Simulation summary

Formula & Case & Theory & Remark & Initial-state Ga 1s binding-energy shift (relative to its element's mean in the defect-free film) [eV] & Initial-state Ga 1s binding-energy shift (relative to the same atom without the defect) [eV] \\
\hline
amorphous Ga-Zn oxide (Ga:Zn = 5:1) & Ga atom (bonded to 4 O; to 5 O without the defect; 2.28 Å from the defect) at an O vacancy holding one H (charge +1; as H on metal; the missing O was bonded to 3 Ga; nearest metals Ga at 1.7 Å, Ga at 2.3 Å, Ga at 2.5 Å, Ga at 2.9 Å and Ga at 3.3 Å) & r2SCAN & not checked against measurements; a learned potential made the glass; without the cell's charged background, about 0.2 eV higher per unit of positive charge; with the core hole its sign may differ & 0.10 & 0.24 \\